DFT results

Br in place of one Si atom in the top plane of the Ru/Si-terminated CsCl-type RuSi(110) surface, Br relaxes off the site by rev-vdW-DF2 -> Br height above the topmost atoms of the clean surface 1.70 Å, deviation of the bromine atom from the regular lattice position 2.01 Å, r(Br–nearest Ru) 2.58 Å, Bader charge on Br -0.36 e, largest atomic displacement in the host lattice 0.16 Å
reaction Al(CH3CH(CH2)CH3)(iPr-amd)* → Al(CH3CH(CH2)CH3)* + iPr-amd* on Al/Co-terminated CoAl(110), iPr-amd: N,N'-diisopropylacetamidinate by rev-vdW-DF2 (remark: this method puts whole depositions too far uphill) -> reaction energy relative to isolated adsorbed species, without coadsorbate interactions 0.00 eV
P-on-Mo substitutional defect at a C11b MoSi2 (112)/[1-10] symmetric tilt boundary, 1.22 solute atoms per nm² by r²SCAN -> min. P-Si interatomic distance, d_min 2.41 Å, min. P-Mo interatomic distance, d_min 2.46 Å, extra boundary-normal displacement of the grains compared with the clean boundary (positive = expansion) 0.08 Å
gaseous Ti(CF3)(OMe)3, name: trimethoxo(trifluoromethyl)titanium by ωB97M-V//ωB97X-D3(BJ) (remark: not checked against measurements) -> IE_v 10.11 eV, AIE 8.89 eV, vertical electron affinity EA_v 0.05 eV, adiabatic electron affinity 1.21 eV, VDE (anion) 2.10 eV
Ti-doped rocksalt Al0.75Sc0.25N with Ti on 12.5% of cation sites and charge-compensating cation vacancies on 4.17%, stress-free, one quasi-random Al28Sc12Ti6N48 cell by HSE06 on r2SCAN+rVV10 geometries (remark: this method missed its lab check) -> calculated bandgap energy (counting any defect levels) 1.42 eV
dissociative attachment process e + GeOBr2 → Br + GeOBr⁻ in the gas phase by PBE0-D3(BJ)//ωB97X-D3(BJ) (remark: not checked against measurements) -> thermochemical threshold at 0 K -0.68 eV
the fcc Cu(111) / Ta-terminated CuAl2-type Ta2Si(110) junction, listed from the bottom up, matched at 4:1 surface cells, strained by up to 0.2%, each crystal's close-packed rows turned from the last one's by 29° by r²SCAN (remark: an idealized interface; a lower structure may exist) -> σ_Bader(Cu, bottom) -2.6 e/nm², upper-Ta2Si net Bader charge per unit area 2.6 e/nm²
an O vacancy with 2 N in place of 2 O beside it near the interface of amorphous Al2O3 on amorphous InGaZnO4, 1.5 Å into the amorphous InGaZnO4 from interface 1 by HSE (remark: one site in one model; this method missed its lab check) -> thermodynamic charge-state transition energy (+3/+2) measured from the valence band top of amorphous InGaZnO4 1.18 eV
hcp Ru(10-10) with a thin melt-quenched Al2O3 overlayer, layer of 49 atoms per nm², mean of 2 samples, cut with its top layer 0.78 Å above the next, 92 Å² surface cell by LAK + Boltzmann transport (remark: the same calculation in r2SCAN missed its lab check; a learned potential made the layer) -> degree of diffuse electron scattering, 1 - p (0 when purely specular) 0.818, dρ/d(1/t) per surface in the thick-film limit, averaged over transport directions 5.53 μΩ cm nm, one surface's contribution to (ρ − ρ0)d in a thick film with current along [1-210] 7.16 μΩ cm nm, one surface's contribution to (ρ − ρ0)d in a thick film with current along [0001] 3.90 μΩ cm nm
loss of one O atom from adsorbed RuO3 to the Ru(0001) surface, leaving RuO2* and O*, at a carbon precoverage of 3.9 atoms per nm², 1.02 nm² cell by rev-vdW-DF2 (remark: this method missed its lab check on clean surfaces' barriers; the layer rearranges into a higher form than its reference, and a lower one may exist; an adsorbed state may be short-lived; the search may have missed a lower arrangement of the layer) -> activation energy from the adsorbed reactant 0.11 eV
gas-phase silylation MoHCp(CO)3 + SiH4 → Mo(SiH3)Cp(CO)3 + H2 by PBE0-D3(BJ)//ωB97X-D3(BJ) (remark: not checked against measurements; part of the path wasn't followed, so the barrier may be higher) -> activation enthalpy at 298 K relative to the separated reactants on the singlet surface 172.2 kJ/mol
2×1-reconstructed Si(100) slab with both atoms of every dimer singly Cl-terminated, N atom (in C8H24N4Zr; bonded to 2 C and Zr; one of 3 alike) of reacted Zr(NMe2)4 (split into C6H18ClN3Zr (with Cl from the slab, with no bond to the surface) and C2H6N (on Si)), coverage 0.85 per nm² by r2SCAN ΔSCF on r2SCAN+rVV10 geometries (remark: not checked against measurements; other products may be lower) -> nitrogen 1s binding energy minus that of nitrogen bonded to 2 carbon atoms and one zirconium atom in gaseous Zr(NMe2)4 0.15 eV, initial-state term of the N 1s BE shift against N bonded to 2 C and Zr in tetrakis(dimethylamido)zirconium(IV) vapour 1.28 eV, final-state (screening) part of the N 1s shift (relative to N bonded to 2 C and Zr in gaseous Zr(NMe2)4) -1.13 eV
a-InGaZnO4 at a low density of 5.24 g/cm³, O atom (bonded to 1 In and 2 Ga; 3.63 Å from the defect) at interstitial H (charge -1; as a hydroxyl; nearest metals Ga at 2.5 Å, In at 2.6 Å, Zn at 2.8 Å, In at 3.0 Å and In at 3.1 Å) by r²SCAN (remark: not checked against measurements; a learned potential made the glass; metals trap two of the electrons, and in HSE06 such forms are almost never as stable as charge +1; without the cell's charged background, about 0.2 eV higher per unit of positive charge; with the core hole its sign may differ) -> O 1s binding energy shift in the initial-state approximation, relative to the O mean in the pristine film -0.48 eV, defect-induced initial-state shift in the O 1s binding energy of the same atom 0.10 eV
displacement of 2 H2O from [Co(H2O)6]²⁺(aq) by NO2⁻(aq) to form [Co(NO2)(H2O)4]⁺(aq), ligand, in any protonation state: nitrite by LC-ωPBE-D3(BJ)/SMD//B3LYP-D4 with no outer waters (remark: the same calculation in ωB97M-V/SMD missed its lab check; the method's mean absolute error on like measurements is 8.8 log units) -> log₁₀ K_bind (25 °C) 4.8
fragmentation of gaseous LaO(OH) into LaO and OH⁻ upon electron capture by CCSD(T)//ωB97X-D3(BJ) (remark: not checked against measurements) -> thermochemical threshold at 0 K 2.87 eV
boron-doped amorphous silica (4 B per 15 Si, Si30B8O72 supercell), reaction Si-O + HF → Si-F + H-O of one molecule with one Si-O bond, at one 1.62 Å bond picked for a low transition state, with the attacked Si bonded to 4 O, and the leaving O to 2 Si at an angle of 130° to the bond by r2SCAN+rVV10 (remark: the glass is a bond-switching model) -> zero-point vibrational energy correction for the pre-reactive complex with respect to the separated molecule and glass 0.08 eV